Computed values

sodium peroxide (NaO) (P6₃/mmc); HSE06@PBE; calculated smallest valence-to-conduction band gap at the same k-point: 3.889 eV
Ba₂CaS₃ (P-3m1); vdW-DF-cx; calculated smallest valence-to-conduction band gap at the same k-point: 2.431 eV